Q: What does r²SCAN+rVV10 give for Sr4SbBr5 (space group Immm)?
A: The antimony 5s occupation number per atom is 1.8, the DOS-weighted average of E − E_VBM over occupied Sb 5s states is -7.68 eV, the antimony 5p occupation number per atom is 5.1, the DOS-weighted average of E − E_VBM over occupied Sb 5p states is -0.68 eV, the bromine 4p occupation number per atom is 5.8 and the DOS-weighted average of E − E_VBM over occupied Br 4p states is -4.10 eV.

Task: estimate the r²SCAN+rVV10 result for BiAl2Te4 (space group P4/nnc).
Answer: conduction-band effective mass 1.10 m_0

Q: What does DFT (r2SCAN) give for Ni6GaAs (space group P4/mmm)?
A: The minimum Ni–As interatomic distance is 2.50 angstrom, the minimum Ni–Ga interatomic distance is 2.50 angstrom and the Ni–Ni nearest-neighbor distance is 2.50 angstrom.

Q: What does DFT (r2SCAN) give for Ta2VPt (space group Ama2)?
A: The plasma frequency is 2.53 eV, the Fermi velocity vF (rms) is 2.14 ×10⁵ m/s, the resistivity–mean free path product (ρλ) is 19.2 ×10⁻¹⁶ Ω m², the lowest plasma frequency ωp is 2.21 eV, the largest principal plasma frequency is 2.71 eV and the ρλ product along the best axis is 17.5 ×10⁻¹⁶ Ω m².